Simulation summary

| formula | system | theory | remark | result |
|---|---|---|---|---|
| zinc at a Σ = 17 (410)[001] symmetrical tilt boundary in an fcc copper bicrystal | one solute atom per 0.79 nm² | RPBE | only its sign in r2SCAN was checked against measurements | change in Griffith work of interfacial separation per solute atom (Rice-Wang, negative if embrittling), solute kept at the site where cleavage finds it -0.04 eV |
| Cu solute at the coincidence interface between Ru(0001) and Ti(0001) | one solute atom per 1.01 nm², matched at 16:13 surface cells, rotated by 13.9°, Ti strained by 2.2% and 2.2% | RPBE | the same calculation in r2SCAN missed its lab check; an idealized interface, with no sites tried inside the Ti; the conductor would break within itself first | Δ(2γ_int) per solute atom in the Rice-Wang model, solute on the Ru fracture surface (negative = embrittling) -0.34 eV |
| Al substituting for Co at the coincidence interface of Si-terminated CoSi2(111) with Ti(0001) | one solute atom per 0.86 nm², matched at 7:12 surface cells, rotated by 10.9°, Ti strained by -2.2% and -2.2% | GGA-PBEsol | the same calculation in r2SCAN missed its lab check; an idealized interface, with no sites tried inside the Ti; the partner has distorted; the fracture surfaces are metastable; the interface was relaxed in a higher electronic state; the conductor would break within itself first | Δ(2γ_int) per solute atom in the Rice-Wang model, solute on the Ti fracture surface (negative = embrittling) -1.47 eV |
| interfacial Ti at coincident Ru(0001)/3C-SiC(111) (Si-terminated) | one solute atom per 0.76 nm², matched at 4:3 surface cells, rotated by 30°, SiC strained by 1.4% and 1.4% | GGA-PBEsol | the same calculation in r2SCAN missed its lab check; an idealized interface, with no sites tried inside the SiC; a lower, rearranged form on a fracture surface isn't counted; includes a transfer of charge that parted faces wouldn't have | Rice-Wang change in cleavage work per impurity atom (negative when embrittling), impurity left on the SiC side of the cleaved interface 1.58 eV |
| bcc Mo symmetric tilt Σ9 (114)/[1-10] GB with Sn solute | one solute atom per 0.84 nm² | GGA-PBEsol | only its sign in r2SCAN was checked against measurements | change in Griffith work of interfacial separation per solute atom (Rice-Wang, negative if embrittling), solute kept at the site where cleavage finds it -1.25 eV |
| interstitial H at the coincidence interface of NiAl(110) with two sheets of graphene | one solute atom per 1.04 nm², matched at 9:20 surface cells, rotated by 30°, graphene strained by 0.8% and -1.2% | RPBE+D4 | the same calculation in r2SCAN missed its lab check; an idealized interface, with no sites tried inside the graphene | Rice-Wang strengthening potency per solute atom for solute remaining on graphene after fracture (negative for an embrittler) 1.91 eV |
| Cl substituting for Rh at the Σ3 (111)[1-10] symmetric tilt grain boundary in CsCl-type RhAl | one solute atom per 0.61 nm² | RPBE | not checked against measurements; a lower, rearranged form isn't counted; the fracture surfaces are metastable | ΔW_sep per solute atom (Rice-Wang), solute at the most stable site of either fracture surface, negative for embrittlement -3.79 eV |
| Cl-doped (10-11)[1-210] symmetric tilt GB in hcp Ru | one solute atom per 0.66 nm² | GGA-PBEsol | only its sign in r2SCAN was checked against measurements | ΔW_sep per solute atom (Rice-Wang), solute at the most stable site of either fracture surface, negative for embrittlement -5.60 eV |
| P substituting for Co at the coincidence interface of Si-terminated CoSi2(111) with Si-terminated 3C-SiC(111) | one solute atom per 1.10 nm², matched at 9:13 surface cells, rotated by 13.9°, SiC strained by 1.5% and 1.5% | RPBE | the same calculation in r2SCAN missed its lab check; an idealized interface, with no sites tried inside the SiC | Rice-Wang change in cleavage work per impurity atom (negative when embrittling), impurity left on the CoSi2 side of the cleaved interface -1.28 eV |
| substitutional Si on the Ni sublattice at the Σ7 (321)/[-111] STGB in CsCl-type NiAl | one solute atom per 0.92 nm² | r²SCAN | not checked against measurements | change in Griffith work of interfacial separation per solute atom (Rice-Wang, negative if embrittling), solute kept at the site where cleavage finds it -0.53 eV; solute-induced change in work of separation, without solute migration to a more stable surface site -0.09 J m⁻²; segregation energy at the free surface without solute redistribution after cleavage, zero at a substitutional site in bulk NiAl (negative = segregates) -1.86 eV |
| interstitial N at the coincidence interface of Si-terminated CoSi2(111) with two sheets of graphene | one solute atom per 1.10 nm², matched at 3:7 surface cells, rotated by 10.9°, graphene strained by 0.1% and 0.1% | RPBE+D4 | the same calculation in r2SCAN missed its lab check; an idealized interface, with no sites tried inside the graphene | Rice-Wang strengthening potency per solute atom for solute remaining on graphene after fracture (negative for an embrittler) 3.98 eV |
| N at the coincidence interface of Ir(111) with cubic (3C) SiC(111) terminated by Si | one solute atom per 0.77 nm², matched at 4:3 surface cells, rotated by 30°, SiC strained by 1.9% and 1.9% | r²SCAN | this method missed its lab check; an idealized interface, with no sites tried inside the SiC; the conductor would break within itself first | Δ(2γ_int) per solute atom in the Rice-Wang model, solute on the Ir fracture surface (negative = embrittling) -1.37 eV; W_sep(segregated) − W_sep(clean), solute on the Ir free surface -0.29 J m⁻² |
| Cl in fcc Ir at the Σ = 11 symmetric tilt boundary, GB plane (113), rotation axis [1-10] | one solute atom per 0.86 nm² | RPBE | only its sign in r2SCAN was checked against measurements | ΔW_sep per solute atom (Rice-Wang), solute at the most stable site of either fracture surface, negative for embrittlement -5.54 eV |
| Si substituting for Al at the coincidence interface of RhAl(110) with O-terminated α-quartz SiO2(0001) | one solute atom per 1.25 nm², matched at 10:6 surface cells, rotated by 0°, SiO2 strained by 0.9% and -1.1% | RPBE | the same calculation in r2SCAN missed its lab check; an idealized interface, with no sites tried inside the SiO2; the partner has distorted; the conductor would break within itself first; the fracture surfaces are metastable; the bare oxygen-rich face may have a lower form | Rice-Wang change in cleavage work per impurity atom (negative when embrittling), impurity left on the RhAl side of the cleaved interface -1.25 eV |
| Ti substituting for Si at the (114)[1-10] symmetric tilt grain boundary in C11b WSi2 | one solute atom per 0.82 nm² | RPBE | not checked against measurements | ΔW_sep per solute atom (Rice-Wang), solute at the most stable site of either fracture surface, negative for embrittlement -0.22 eV |
| Cl at the Mo(110)/TaN(0001) coincidence interface with N-terminated WC-type TaN | one solute atom per 1.05 nm², matched at 15:14 surface cells, rotated by 0.4°, TaN strained by 1.4% and -0.7% | RPBE | the same calculation in r2SCAN missed its lab check; an idealized interface, with no sites tried inside the TaN; the fracture surfaces are metastable | Δ(2γ_int) per solute atom in the Rice-Wang model, solute on the Mo fracture surface (negative = embrittling) -4.93 eV |